Simulation summary

compound & symmetry & method & refractive index at long wavelengths & electronic permittivity & refractive index at 589 nm & birefringence at long wavelengths & birefringence at 589 nm & Abbe number \\
\hline
C15H20N4 & C2/m & r²SCAN+rVV10 shifted to the HSE06 gap & 1.72 & 2.95 & 1.74 & 0.059 & 0.059 & 45 \\